Calculated properties

Calculations on orthorhombic intermetallic NbNiPt in Pmmn, no. 59 (2:2 superlattice) with rMS-RPBEl yield a DOS near E_F (about ±0.4 eV) of 0.681 states/eV per atom.

With DFT (PBEsol), we obtain for rhombohedral SmScP₂ (samarium scandium phosphide) in R3̄m, no. 166 a DOS near E_F (about ±0.4 eV) of 1.994 states/eV per atom, a spin polarization P close to the Fermi level of 88.31 % and a largest local spin magnetic moment μ_spin of 5.194 Bohr magnetons.

With HSE06 hybrid DFT, we obtain for tetragonal SrPt₃B (strontium platinum boride) in P4mm, no. 99 a DOS near E_F (about ±0.4 eV) of 0.289 states/eV per atom.

With HSE06 hybrid DFT, we obtain for tetragonal intermetallic RuCoCuGa in P4mm, no. 99 a DOS near E_F (about ±0.4 eV) of 0.346 states/eV per atom, a spin polarization P close to the Fermi level of -26.89 % and a largest local spin magnetic moment μ_spin of 1.871 Bohr magnetons.

With r2SCAN+D3(BJ), we obtain for trigonal NbSeS in P3m1, no. 156 (1:1 superlattice) a DOS near E_F (about ±0.4 eV) of 0.531 states/eV per atom.

With r2SCAN meta-GGA, we obtain for TiAlB4 in P6/mmm (2 + 2 superlattice) a DOS near E_F (about ±0.4 eV) of 0.188 states/eV per atom.

Calculations on Cu3Ni3Li2 in R-3m (1 + 1 superlattice) with LAK yield a DOS near E_F (about ±0.4 eV) of 0.727 states/eV per atom.

With WC, we obtain for hexagonal intermetallic FeCoPt₂Ni₂ in P6̄m2, no. 187 (1:1 superlattice) a DOS near E_F (about ±0.4 eV) of 0.977 states/eV per atom, a spin polarization P close to the Fermi level of -56.77 %, a largest local spin magnetic moment μ_spin of 2.843 Bohr magnetons and a local orbital moment on the most magnetic species of 0.059 Bohr magnetons.